We ran MACE-MPA-0 (machine-learned potential) on Pb4MnSe2Te3 (space group I4mm) (remark: not the ground state) and found that its volume is 31.4 Å³ per atom.
We ran WC on cubic TiHfBr6 (space group #225) (remark: not the ground state) and found that its magnetic moment is 0.25 μB per atom.
When VTiTaO6 (space group P42nm) is calculated with SCAN, the largest spin moment on one atom is 1.761 μB.
When hexagonal Ga2Sc3Na3N6 (space group #174) (under biaxial strain of +1.6% in the (0001) plane) is calculated with r2SCAN, the lattice constant a is 7.013 Å, the lattice constant c is 4.492 Å, the density is 3.708 g/cm³, the mean distance to the nearest neighbour is 2.014 Å, the shortest distance from Ga to its first shell of neighbours is 1.870 Å and the longest distance from Ga to its first shell of neighbours is 1.918 Å.
When tetragonal CuRu2Ti3 (space group #123) is calculated with r2SCAN, the formation energy is -0.57 eV per atom.
We ran r2SCAN on orthorhombic NiLa2Sb (space group #62) (-2% strain applied along the [001] axis) and found that its computed band gap is 0.00 eV.
We ran PBEsol on monoclinic Au5Mn2 (space group #12) (ferromagnetic order) (remark: doubtful: two programs disagree under PBEsol) and found that its refractive index at 589 nm is 2.362 and its refractive index at 193 nm is 1.161.
We ran HSE06 on PuNTe (space group P4/nmm) (+3% biaxial strain in the (001) plane) and found that its magnetic moment is 1.14 μB per atom.
When Hf2Pt2Co2ZnGa (space group P-4m2) (+1.5% uniaxial strain along [110]) is calculated with TM, the magnetic moment is 0.37 μB per atom.
We ran PBEsol on orthorhombic Hg2Mg2S3Se (space group #35) (in the unit cell of Mg2Cd2S3Se) and found that its shear modulus (Hill average) is 15.23 GPa, its Young's modulus (Hill average) is 42.08 GPa, its Poisson's ratio (Hill average) is 0.382, its longitudinal speed of sound in a polycrystal is 3.876 km/s and its transverse speed of sound in a polycrystal is 1.694 km/s.
We ran WC on tetragonal LiNa2AsSe4 (space group #82) and found that its formation energy is -0.67 eV per atom.
When trigonal AlCuSc2O5 (space group #156) is calculated with MS-B86bl (remark: doubtful: it includes the strain energy of another functional's geometry), the formation energy is -2.42 eV per atom.